Within HISS, a defect pair of scandium at the silicon position and a silicon vacancy in 4H-SiC [P63mc, No. 186] (Si(k) and Si(k) sites, total magnetization 2 μ_B (q = -1) and 3 μ_B (q = -2), metastable structure at q = -2) (remark: the same atoms are lower as another defect; the spin is unsure; the pair isn't bound at some charges) is found to have an offset ΔQ of the potential energy curve minima for charge states -1 and -2 of 3.88 amu^½ Å and a max. atomic displacement, -1/-2 of 0.67 Å.